First-principles data

compound & space group & functional & result \\
\hline
Li4Ca3Cr2N6 & C2/m, no. 12 & r2SCAN + spin-orbit coupling & chromium orbital moment m_orb for the [1 0 −0.13] spin direction -0.019 Bohr magnetons \\
ZrMn6Sn4Ge2 & P6/mmm, no. 191 & r2SCAN + spin-orbit coupling & Mn orbital moment for magnetization along the c axis 0.017 Bohr magnetons; μ_orb of Mn (spins ∥ a) 0.017 Bohr magnetons \\
NbVB4 & Immm & r2SCAN + spin-orbit coupling & niobium orbital moment m_orb for the [−0.79 1 0] spin direction -0.002 Bohr magnetons; vanadium orbital moment m_orb for the [−0.79 1 0] spin direction -0.008 Bohr magnetons; niobium orbital moment m_orb for the [1 0.26 0] spin direction -0.001 Bohr magnetons; vanadium orbital moment m_orb for the [1 0.26 0] spin direction -0.004 Bohr magnetons \\
MnRh4AgGa2 & P4/mmm & r2SCAN + spin-orbit coupling & m_orb(Mn) for M ∥ b 0.026 Bohr magnetons; Mn orbital moment for magnetization along the c axis 0.029 Bohr magnetons \\
RbMnSnBr5 & C2/c, no. 15 & r2SCAN + spin-orbit coupling & manganese orbital moment m_orb for the [1 0 0.20] spin direction 0.015 Bohr magnetons; m_orb(Mn) for M ∥ b 0.014 Bohr magnetons \\
SrVF4 & C2/c, no. 15 & r2SCAN + spin-orbit coupling & V orbital moment for magnetization along [101] -0.028 Bohr magnetons \\
AgCrF4 & Pmna, no. 53 & r2SCAN + spin-orbit coupling & m_orb(Cr) for M ∥ b -0.027 Bohr magnetons; μ_orb of Cr (spins ∥ a) -0.026 Bohr magnetons \\
Zr3Mn2Rh & P4/mmm & r2SCAN + spin-orbit coupling & Mn orbital moment for magnetization along the c axis -0.004 Bohr magnetons; μ_orb of Mn (spins ∥ a) 0.001 Bohr magnetons \\
CrRh3 & Pmmn, no. 59 & r2SCAN + spin-orbit coupling & Cr orbital moment for magnetization along the c axis 0.023 Bohr magnetons; μ_orb of Cr (spins ∥ a) 0.009 Bohr magnetons \\
Hf2Fe2In & Cmmm, no. 65 & r2SCAN + spin-orbit coupling & Hf orbital moment for magnetization along the c axis -0.026 Bohr magnetons; In orbital moment for magnetization along the c axis -0.003 Bohr magnetons; μ_orb of Hf (spins ∥ a) -0.024 Bohr magnetons; μ_orb of In (spins ∥ a) -0.002 Bohr magnetons \\
CrRu3Ga2 & P4/mmm & r2SCAN + spin-orbit coupling & Cr orbital moment for magnetization along the c axis 0.012 Bohr magnetons; μ_orb of Cr (spins ∥ a) 0.006 Bohr magnetons \\
TaCoP & Pnma, no. 62 & r2SCAN + spin-orbit coupling & Ta orbital moment for magnetization along the c axis -0.020 Bohr magnetons; m_orb(Ta) for M ∥ b -0.024 Bohr magnetons; m_orb(Co) for M ∥ b 0.050 Bohr magnetons \\
Y2Ru3Al & P6_3/mmc, no. 194 & r2SCAN + spin-orbit coupling & Ru orbital moment for magnetization along the c axis 0.054 Bohr magnetons; Al orbital moment for magnetization along the c axis -0.001 Bohr magnetons; μ_orb of Y (spins ∥ a) -0.011 Bohr magnetons; μ_orb of Ru (spins ∥ a) 0.052 Bohr magnetons; μ_orb of Al (spins ∥ a) -0.004 Bohr magnetons \\
D019 Fe3Ga & P6_3/mmc, no. 194 & r2SCAN + spin-orbit coupling & Fe orbital moment for magnetization along the c axis 0.052 Bohr magnetons; μ_orb of Fe (spins ∥ a) 0.054 Bohr magnetons \\
Hf2FeAu & P4/mmm & r2SCAN + spin-orbit coupling & Hf orbital moment for magnetization along the c axis -0.032 Bohr magnetons; μ_orb of Hf (spins ∥ a) -0.033 Bohr magnetons \\
FeBi2 & I4/mcm, no. 140 & r2SCAN + spin-orbit coupling & Bi orbital moment for magnetization along the c axis 0.035 Bohr magnetons; Bi orbital moment for magnetization along [1 −1 0] 0.048 Bohr magnetons \\
ZrMnSi & P4/nmm, no. 129 & r2SCAN + spin-orbit coupling & Mn orbital moment for magnetization along the c axis 0.009 Bohr magnetons; μ_orb of Mn (spins ∥ a) 0.015 Bohr magnetons \\
BaLaCo4As4 & P4/mmm, no. 123 & r2SCAN + spin-orbit coupling & La orbital moment for magnetization along the c axis -0.006 Bohr magnetons; μ_orb of La (spins ∥ a) 0.010 Bohr magnetons \\
Co4NiGa5 & P4/mmm, no. 123 & r2SCAN + spin-orbit coupling & m_orb(Ni) for M ∥ b 0.006 Bohr magnetons \\
Sr8Cr3RuO16 & I422 & r2SCAN + spin-orbit coupling & Ru orbital moment for magnetization along the c axis -0.010 Bohr magnetons; Ru orbital moment for magnetization along [1 −1 0] -0.009 Bohr magnetons \\
Sc4Co2Au & R-3m, no. 166 & r2SCAN + spin-orbit coupling & cobalt orbital moment m_orb for the [0.50 1 −0.07] spin direction 0.042 Bohr magnetons; gold orbital moment m_orb for the [0.50 1 −0.07] spin direction 0.006 Bohr magnetons; Co orbital moment for magnetization along [121] 0.044 Bohr magnetons; Au orbital moment for magnetization along [121] 0.001 Bohr magnetons \\
CaMn2Cl6 & C2/m, no. 12 & r2SCAN + spin-orbit coupling & m_orb(Mn) for M ∥ b 0.004 Bohr magnetons; manganese orbital moment m_orb for the [0.77 −0.02 1] spin direction 0.004 Bohr magnetons \\
V3Fe2Pt3 & Immm, no. 71 & r2SCAN + spin-orbit coupling & Fe orbital moment for magnetization along the c axis 0.059 Bohr magnetons; m_orb(Fe) for M ∥ b 0.048 Bohr magnetons \\
RhPt2Ag & R-3m, no. 166 & r2SCAN + spin-orbit coupling & Rh orbital moment for magnetization along the c axis 0.061 Bohr magnetons; Pt orbital moment for magnetization along the c axis 0.045 Bohr magnetons; μ_orb of Rh (spins ∥ a) 0.021 Bohr magnetons; μ_orb of Pt (spins ∥ a) 0.073 Bohr magnetons \\
V6CrRh & Cmmm, no. 65 & r2SCAN + spin-orbit coupling & chromium orbital moment m_orb for the [−0.94 1 0] spin direction -0.003 Bohr magnetons \\
Cr2CoB2 & Immm, no. 71 & r2SCAN + spin-orbit coupling & Cr orbital moment for magnetization along the c axis -0.002 Bohr magnetons \\
Fe2Ni8Ir & C2/m, no. 12 & r2SCAN + spin-orbit coupling & iron orbital moment m_orb for the [0.56 0 1] spin direction 0.062 Bohr magnetons; iridium orbital moment m_orb for the [0.56 0 1] spin direction 0.082 Bohr magnetons; iron orbital moment m_orb for the [−0.29 0 1] spin direction 0.069 Bohr magnetons; iridium orbital moment m_orb for the [−0.29 0 1] spin direction 0.068 Bohr magnetons \\
GdYZn2As2O2 & P4mm, no. 99 & r2SCAN + spin-orbit coupling & Gd orbital moment for magnetization along the c axis 0.018 Bohr magnetons; μ_orb of Gd (spins ∥ a) 0.017 Bohr magnetons \\
orthorhombic LaFeO3 & Pnma, no. 62 & r2SCAN + spin-orbit coupling & Fe orbital moment for magnetization along the c axis 0.018 Bohr magnetons; m_orb(Fe) for M ∥ b 0.018 Bohr magnetons \\
Cs2NaMoBr6 & Fm-3m, no. 225 & r2SCAN + spin-orbit coupling & Mo orbital moment for magnetization along the c axis -0.019 Bohr magnetons; μ_orb of Mo (spins ∥ a) -0.019 Bohr magnetons \\
CrPd4Cu & P4/mmm, no. 123 & r2SCAN + spin-orbit coupling & Cr orbital moment for magnetization along the c axis 0.005 Bohr magnetons; μ_orb of Cr (spins ∥ a) 0.018 Bohr magnetons \\
Mo2Cr3B2 & C2/m, no. 12 & r2SCAN + spin-orbit coupling & molybdenum orbital moment m_orb for the [0.07 0 1] spin direction 0.003 Bohr magnetons; m_orb(Mo) for M ∥ b 0.003 Bohr magnetons \\